Computed values

Within HSE06 ΔSCF on r2SCAN geometries, an O atom (neighbours Ga at 1.84 Å (which has 4 O), In at 2.08 Å (5 O), In at 2.18 Å (5 O)) in low-density amorphous InGaZnO4 (5.24 g/cm³) (defect-free, quenched sample 6) (remark: not checked against measurements; a learned potential made the glass) is found to have a core-level O 1s binding-energy shift (relative to its element's mean in the defect-free film) of 0.42 eV.